DFT results

crystal	symmetry	functional	result
C6H13ClN2	No. 36	r2SCAN+rVV10	Cl 3p orbital occupancy per atom 5.7; occupied Cl 3p band centre relative to the VBM -0.92 eV
Mg3TaPt12	No. 123	r2SCAN	Ta 5d orbital occupancy per atom 3.8; normalized first moment of the occupied Ta 5d projected density of states about EF -4.08 eV; Pt 5d orbital occupancy per atom 9.0; normalized first moment of the occupied Pt 5d projected density of states about EF -3.47 eV
Ge2Se3	No. 166	r2SCAN+rVV10	Ge 4s orbital occupancy per atom 1.6; normalized first moment of the occupied Ge 4s projected density of states about EF -8.24 eV; Ge 4p orbital occupancy per atom 2.2; Se 4p orbital occupancy per atom 4.3; normalized first moment of the occupied Se 4p projected density of states about EF -3.43 eV
EuYPd2	No. 38	r2SCAN	Pd 4d orbital occupancy per atom 9.3; normalized first moment of the occupied Pd 4d projected density of states about EF -3.24 eV
PuHSe	No. 187	r2SCAN	Pu 6d orbital occupancy per atom 2.2; Pu 5f orbital occupancy per atom 5.3; normalized first moment of the occupied Pu 5f projected density of states about EF -1.00 eV; H 1s orbital occupancy per atom 1.0; normalized first moment of the occupied H 1s projected density of states about EF -3.71 eV; Se 4p orbital occupancy per atom 4.3
C8H14O4	No. 1	r2SCAN+rVV10	C 2p orbital occupancy per atom 2.8; occupied C 2p band centre relative to the VBM -4.03 eV; H 1s orbital occupancy per atom 0.6; occupied H 1s band centre relative to the VBM -4.43 eV; O 2p orbital occupancy per atom 4.7; occupied O 2p band centre relative to the VBM -3.27 eV
ScMgIr2	No. 123	r2SCAN	Sc 3d orbital occupancy per atom 1.9; normalized first moment of the occupied Sc 3d projected density of states about EF -2.45 eV; Ir 5d orbital occupancy per atom 8.3; normalized first moment of the occupied Ir 5d projected density of states about EF -2.32 eV
Hg2(CN2)Cl2	No. 14	r2SCAN	Hg 5d orbital occupancy per atom 9.8; occupied Hg 5d band centre relative to the VBM -5.65 eV; C 2p orbital occupancy per atom 1.9; occupied C 2p band centre relative to the VBM -4.69 eV; N 2p orbital occupancy per atom 4.0; occupied N 2p band centre relative to the VBM -3.92 eV